According to B2GP-PLYP-D3(BJ)//ωB97X-D3(BJ), the reaction Au(PF3)(g) + e⁻ → Au⁺(g) + PF3(g) + 2e⁻ (remark: not checked against measurements) has a thermochemical threshold energy at 0 K of 10.03 eV.